According to r2SCAN+rVV10, RuC₄O₄I₂ (space group C2/c) has an electron density of states mass of 4.8 m_e, an effective density of conduction states at 300 K of 2.6e+20 per cm³, a distance to the next conduction band of 0.08 eV, a hole mass of 5.9 m_e, a hole density of states mass of 12 m_e and an effective density of valence states at 300 K of 1.1e+21 per cm³. According to r2SCAN+rVV10, C₁₈H₁₆N₂S₄ (space group P2₁/c) has an electron density of states mass of 5.3 m_e, an effective density of conduction states at 300 K of 3.1e+20 per cm³, a distance to the next conduction band of 0.00 eV, a hole mass of 6.2 m_e, a hole density of states mass of 9.0 m_e and an effective density of valence states at 300 K of 6.8e+20 per cm³. According to r2SCAN meta-GGA, Li₂USe₃ (space group Cmmm) has an electron density of states mass of 7.6 m_e, an effective density of conduction states at 300 K of 5.3e+20 per cm³, a distance to the next conduction band of its spin of 0.07 eV, a hole mass of 5.8 m_e, a hole density of states mass of 5.4 m_e and an effective density of valence states at 300 K of 3.2e+20 per cm³. At the r2SCAN+U level, CaVF₄ (space group C2/c) shows an electron density of states mass of 0.44 m_e, an effective density of conduction states at 300 K of 7.2e+18 per cm³, a distance to the next conduction band of its spin of 0.51 eV, a distance to the conduction bottom of the other spin of 0.48 eV, a hole mass of 39 m_e and a hole density of states mass of 17 m_e. At the r2SCAN meta-GGA level, Mg31ZnO32 (space group Pm-3m) shows an electron density of states mass of 0.38 m_e, an effective density of conduction states at 300 K of 5.8e+18 per cm³, a distance to the next conduction band of 2.23 eV, a hole mass of 3.9 m_e, a hole density of states mass of 7.0 m_e and an effective density of valence states at 300 K of 4.6e+20 per cm³. At the r2SCAN+rVV10 level, Y₂GeI₂ (space group R-3m) shows an electron density of states mass of 1.9 m_e, an effective density of conduction states at 300 K of 6.7e+19 per cm³, a distance to the next conduction band of 2.36 eV, a hole mass of 0.92 m_e, a hole density of states mass of 2.0 m_e and an effective density of valence states at 300 K of 6.9e+19 per cm³. At the r2SCAN meta-GGA level, SrZr₆O₂F₂₂ (space group P6₃mc) shows an electron density of states mass of 24 m_e, an effective density of conduction states at 300 K of 2.9e+21 per cm³, a distance to the next conduction band of 0.00 eV, a hole density of states mass of 23 m_e, an effective density of valence states at 300 K of 2.8e+21 per cm³ and a distance to the next valence band of 0.00 eV. According to r2SCAN+rVV10, Fr2PoBr6 (space group Fm-3m) has an electron density of states mass of 1.2 m_e, an effective density of conduction states at 300 K of 3.2e+19 per cm³, a distance to the next conduction band of 0.95 eV, a hole mass of 2.1 m_e, a hole density of states mass of 7.1 m_e and an effective density of valence states at 300 K of 4.7e+20 per cm³.